Computed values

PBEsol (partly with r²SCAN force constants) + T-matrix and Boltzmann transport run on 3C-silicon carbide [#216], interstitial B atom (B(i)), 1E20 defects/cc, defect charge +3, free-carrier scattering off (remark: the same calculation in r2SCAN missed its lab check on dopants that give free carriers; the defect's scattering is probably a little low; may not be converged in the phonon mesh) finished: 300 K lattice thermal conductivity with phonon MFPs boundary-limited to 20 nm = 29.3 W/m-K, 300 K lattice thermal conductivity with phonon MFPs boundary-limited to 100 nm = 70.8 W/m-K, 300 K lattice thermal conductivity with phonon MFPs boundary-limited to 1000 nm = 161 W/m-K
optB88-vdW on rev-vdW-DF2 geometries run on Co(0001) (clean surface), ordered monolayer of the thiol C11H24OS (R-SH → RS* + ½ H2, R = 11-hydroxyundecyl), 4.76 molecules/nm², 1 per cell (remark: not checked against measurements; uncertain by about 0.2 μB) finished: Δμ_spin of the ferromagnetic slab (coated − uncoated) = -0.6 μB per molecule
HSE06 ΔSCF on r²SCAN+rVV10 geometries run on bare AlN(10-10) surface, O atom (in ClMoO2; bonded to Mo, and to Al of the surface) of reacted MoO2Cl2 (split into ClMoO2 (on Al and N) and Cl (on Al)), 1.08 nm⁻² coverage (remark: its lab check passed, but had no case like this; other products may be lower) finished: O 1s BE (vs. E_vac of the adsorbate-free surface, one-point calibration to experiment) = 535.15 eV
r²SCAN+rVV10 run on pseudomorphic Pb/Nb(100) (remark: this method missed its lab check on wetting) finished: ΔE per atom for adding monolayer 1 from unstrained bulk metal (< 0 for wetting) = -1.13 eV, energy cost per atom of growing monolayer 2 from strain-free bulk metal = -0.03 eV, energy cost per atom of growing monolayer 3 from strain-free bulk metal = 0.09 eV, energy per unit area to cover the bare substrate with one monolayer taken from the bulk metal = -1.68 J/m², −E_ads per atom for the first monolayer, relative to free atoms (positive = bound) = 4.24 eV, first-monolayer subsurface energy relative to the surface overlayer, per atom (negative if burial is favoured) = 2.39 eV
PBEsol run on clean Si(001)-2×1, band of the Si-H stretch of SiH bonded to Ge and two Si (one mode per cell) at the reacting site after the step SiH3CH3(g) → SiH2CH3* + H* (at the two atoms of one dimer (bare Si and bare Ge)), 2.4 nm² cell (remark: the product may have lower forms) finished: harmonic frequency ω = 2089 1/cm
r²SCAN+rVV10 run on Cl substituting for Co at the coincidence interface of B20 CoSi(001) with two sheets of graphene, most stable site, one solute atom per 0.77 nm², matched at 4:15 surface cells, rotated by 15°, graphene strained by 0.8% and -3% (remark: an idealized interface, with no sites tried inside the graphene; may not be fully relaxed; the host has moments that may be an artifact; the interface was relaxed in a higher electronic state) finished: distance between the chlorine solute and its closest silicon neighbor = 2.17 angstrom, distance between the chlorine solute and its closest cobalt neighbor = 2.27 angstrom, distance between the chlorine solute and its closest carbon neighbor = 2.74 angstrom, Bader charge on the Cl solute atom = -0.74 e, V_Vor(Cl solute) = 19.6 Å^3
rev-vdW-DF2//r²SCAN+rVV10 run on bare Ru(0001), reaction [C4H9S]* + Ru(EtCp)(NC4H4) → EtCp* + [C4H9S]Ru(NC4H4) (Ru(EtCp)(NC4H4) = (ethylcyclopentadienyl)(pyrrolyl)ruthenium) at a full inhibitor layer of butanethiol (bound by BuSH → C4H9S* + ½ H2; 5.7 per nm²), 1.57 nm² cell (remark: not checked against measurements; a structure isn't fully relaxed; an inhibitor lifts off the surface, over an unknown barrier; from a constrained structure, not a true saddle; its electronic state is in doubt) finished: ETS relative to the separated reactants = 5.74 eV, reaction barrier from the adsorbed state = 6.19 eV
B2GP-PLYP-D3(BJ)//ωB97X-D3(BJ) run on the gas-phase dissociative ionization e⁻ + SiMe(OSiH3) → SiMe + SiH3O⁺ (rearranged) + 2 e⁻ (remark: not checked against measurements) finished: Eth (thermochemical, 0 K) = 11.54 eV
ωB97M-V/SMD//B3LYP-D4 run on intermediate in the aqueous cleavage of the Si-Si bond of Si(OH)-Si across the dimer of a nine-atom cage cut from Si(100) and capped with H (a cluster model of silicon) by water, 3 further explicit waters, in pure water, direct path with no adduct; at this point: with the bond broken and a new group on the center finished: net atomic charge of the silicon centre from intrinsic atomic orbitals = 1.06 e, partial charge on the leaving silicon from intrinsic atomic orbital analysis = -0.39 e
r²SCAN+rVV10 run on SiMe2(NMe2)2 adsorbed on fluorinated β-Ga2O3(010), with 2.9 terminal F and 8.7 bridging F per nm², 0.73 intact molecules per nm² (remark: the surface is metastable, as it has a lower form) finished: slab deformation energy = 1.52 eV, molecular deformation energy on adsorption = 1.63 eV, E_int between the deformed adsorbate and surface = -5.62 eV, adsorption energy contribution from nonlocal vdW correlation = -0.79 eV
TASK run on a Se vacancy with added F near the interface of amorphous HfO2 on monolayer WSe2, 1.6 Å into the monolayer WSe2 from interface 1 (remark: one site in one model; shallow levels aren't counted; includes a wider rearrangement of the stack; its depth differs with its charge) finished: stable charge q (EF at the ML WSe2 VBM) = 1 e, stable defect charge at EC − EF = 0 in 1L WSe2 = -1 e
scalar-relativistic r²SCAN run on Ar + Lu system (two neutral atoms in free space), most stable electronic state found within the spin-unrestricted approach finished: ⟨S²⟩ at 3.5 Å = 0.89
r²SCAN + Boltzmann transport run on Al-terminated CsCl-type RuAl(100) under a thin melt-quenched TiN layer, 44 atoms/nm² layer, averaged over 2 samples, 142 Å² surface cell (remark: this method missed its lab check on pure metals; a learned potential made the layer; so thin a layer can crystallize, which makes the result depend on the cell; a wider cell would probably scatter more) finished: surface diffuseness 1 − p (0 = fully specular) = 0.327, resistivity size-effect coefficient per surface, Δρ × t, thick-film limit = 2.72 μΩ cm nm
ωB97M-V//r²SCAN+rVV10 run on amorphous InGaZnO4 bearing 6.9 OH per nm², with adsorbed RuO4, 0.86 intact molecules per nm² (remark: not checked against measurements; one small patch, and a learned potential made the glass; the surface is metastable, as it has a lower form) finished: E_ads (negative for stable adsorption) = -0.74 eV
r2SCAN run on amorphous mixed oxide of indium, gallium and zinc in the atomic proportions 1:2:1, O atom (bonded to 2 Ga and 1 Zn; 3.06 Å from the defect) at interstitial H (charge +1; as a hydroxyl; nearest metals Ga at 2.5 Å, In at 2.7 Å, Zn at 2.7 Å, In at 2.9 Å and Ga at 2.9 Å) (remark: such values missed their lab check; a learned potential made the glass) finished: ¹⁷O NMR quadrupolar coupling parameter C_Q = 5.21 MHz, ηQ = 0.23
RPBE//rev-vdW-DF2 run on the reaction CO* → C* + O* on Si-terminated C49-TiSi2(021) (axes a < c < b) finished: energy barrier for the surface reaction from the adsorbed initial state = 1.15 eV, transition-state energy relative to the gas-phase reactant = 0.46 eV